Benchmark for EuHgGeSe4 (Ama2)

Density: calculated: r2SCAN+rVV10 6.54 g/cm³ | expt.: 6.606 g/cm³ (orthorhombic, calculated from X-ray cell)
Band gap: calculated: HSE06 1.52 eV; r2SCAN+rVV10 0.15 eV | expt.: 1.97 eV (orthorhombic)